DFT results

PBEsol ΔSCF on HSE06 geometries gives a Si atom (bonded to 1 H at 1.49 Å and 3 Si at 2.36 to 2.39 Å; bonded to the added H; 2.5 Å into the Si from the interface) at a regular Si-Si bond with added 2 H (charge 0; 1.3 Å into the Si from the interface) in a stack of SiO<sub>2</sub> on (001) silicon (model 2) (remark: atoms' shifts narrowly missed their lab check; one small model of the interface; atoms move off their sites; the named bond stays whole, and another breaks; the frozen core made Si's shifts 12% too large in test molecules) a binding-energy shift of the Si 2p photoemission line from its mean position in the defect-free Si interior of 0.10 eV, a silicon 2p chemical shift excluding final-state screening, referred to the average photoemission line inside the Si without the defect of -0.09 eV and a contribution of final-state effects to ΔE<sub>B</sub>(Si 2p), measured from the mean E<sub>B</sub> inside the Si without the defect of 0.19 eV.